Computed values

PBE0 gives Ga7NAs6 (R3m) a calculated minimum direct energy gap of 0.190 eV.

AM05 gives half-Heusler ZrPdGe a directionally averaged hole effective mass (harmonic mean) of 0.522 mₑ, a VRH shear modulus G of 59.58 GPa, a VRH Young's modulus of 157.1 GPa, an elastic constant C11 of 199.8 GPa and an elastic constant C12 of 115.9 GPa.

WC gives In6BiSb2Te2Se (C2/m) a calculated electronic band gap of 0.00 eV.

DFT (PBEsol) gives Sc₂GaAlN₄ (P3m1, #156) (remark: without LO-TO splitting) a highest phonon wavenumber at q = 0 (without LO–TO splitting) of 740 cm-1.

DFT (r2SCAN) gives Mg₄AuIn (I422, #97) a lowest zone-center optical phonon frequency (negative if imaginary) of 67.78 cm-1.

mBEEF predicts that HfNiBi (F-43m, #216) (+1.5% biaxial strain in the (110) plane) has an atomic volume of 19.7 A^3/atom.

MACE-MPA-0 (machine-learned potential) predicts that LaCuIn₂Si (Imm2, #44) (remark: doubtful: it relaxed to a cell whose proportions differ from the given one's by over 8%) has an E_form of -0.30 eV atom⁻¹.

MS0 gives Rh4Bi4Se3S (R3) (-0.8% uniaxial strain along [11-20]) a calculated minimum direct energy gap of 0.886 eV.

DFT (PBEsol) gives SrNiLiGa (R3m, #160) an atomic volume of 20.3 A^3/atom.

RS-DDH predicts that Li₆AsP (P-6m2, #187) (1 + 1 superlattice) has a calculated electronic band gap of 1.30 eV.

BEEF-vdW predicts that PdNiIn2 (Fm-3m) has an E_form of -0.25 eV atom⁻¹.

DFT (r2SCAN) gives Sn₂Bi₂TeS₄ (Cm, #8) a directionally averaged hole effective mass (harmonic mean) of 0.217 mₑ, a maximum phonon frequency at Γ (simulation cell) of 247.6 cm-1 and an alloy formation enthalpy from the Cm parent compounds Sn₂Bi₂Te₅ and Sn₂Bi₂S₅ of -3.138 meV per atom.